- ScAuGe (space group P63mc): r²SCAN (remark: doubtful: the average over energy may be far from the value at the Fermi level itself, and can even change the other way) density of states within about 0.4 eV of the Fermi energy 0.392 states/eV per atom
- monoclinic BiSbS3 (space group No. 12): PBE+D3(BJ) calculated energy gap 0.51 eV
- BN (space group P-6m2), sheet, 2 layers: revTPSS (remark: doubtful) electron affinity 1.24 eV [observed: BN (cubic, F-43m): electron affinity -0.3 eV]
- trigonal ordered MoS0.5Se1.5 (space group No. 156), Fe on the Mo site (next to 6 Se), sublattice concentration 1/8: PBE+D3(BJ) energy of substitution 2.26 eV
- ZrTiSnSe6, I on the Se site (next to 2 Sn and 1 Ti) in a sheet, doped with 8.33% iodine: r²SCAN (remark: doubtful) work function 5.45 eV
- tetragonal Si3GeSn2(100) surface (space group No. 119), 8.3 Å thick hydrogen-passivated film: PBEsol electron affinity 3.64 eV
- Sr2PbTiO6 (space group P4mm), Ta substituting for Ti, 1 in 4: revTPSS (remark: doubtful: it includes the strain energy of another functional's geometry) energy of substitution -0.20 eV
- orthorhombic CdMnTe2 (space group No. 31): PBE (remark: not the ground state) minimum optical phonon frequency ω_min at the Γ point (imaginary modes negative) 30.02 cm-1
- tetragonal MgCd2ZnSe4 (space group No. 82), neutral Cd vacancy (site 2 of 2), calculated in a cell of 32 atoms: PBE (remark: doubtful: the moment doesn't fit the electron count, so bands are partly filled on this k-mesh) calculated largest spacing between adjacent energy levels near the Fermi level 1.064 eV, calculated gap between the highest occupied and lowest unoccupied levels 0.000 eV
- SnSiC2 (space group I-42d), Pb substituting for Sn, 1 in 8: r2SCAN+rVV10 (remark: doubtful: it includes the strain energy of another functional's geometry) energy of substitution 1.47 eV
- ZrV2O6H2 (space group P-3m1): PBEsol me* 1.46 m₀
- Ta3AlC2 MAX phase, Fe on the Al site, doped with 16.7% iron: PBE lattice parameter a 3.108 Å, unit cell dimension c 19.19 Å, average of the 12 shortest interatomic distances from the doping site 2.977 Å, ΔV_atom/V_atom -0.074 %
- CuAu-type NiPt: SevenNet-0 (machine-learned potential) mean atomic volume 13.4 Å3/atom
- trigonal HfWC (space group No. 156): PBEsol density of states within about 0.4 eV of the Fermi energy 0.444 states/eV per atom
- MoNi, thin (001)-oriented layer, ~11 Å thick ({001} of the parent tetragonal lattice), outermost Mo replaced by Nb: PBE density of states within about 0.2 eV of the Fermi energy 1.196 states/eV per atom, spin polarisation in the vicinity of the Fermi level 0.44 %, highest spin magnetic moment among all atomic sites 0.027 Bohr magnetons
- wurtzite MgTe(11-20) surface, 6.9 Å thick film: LDA VBM depth below vacuum 6.01 eV